- Ga4NP2Sb in P3m1, no. 156: HSE06 (remark: doubtful: it includes the strain energy of another functional's geometry) E_f -0.1 eV atom⁻¹
- GaBiS in R-3m, no. 166: r²SCAN+rVV10 E_f -0.3 eV atom⁻¹